tetragonal TiGe2 [I4/mmm]; r2SCAN+SOC; DOS within ~0.2 eV of E_F: 0.869 states/eV per atom; mean magnitude of the group velocity on the Fermi surface: 4.535 10⁵ m/s